At the LAK level, AuLaSb2 [P4/nmm] shows a bulk modulus B_0 of 60 GPa.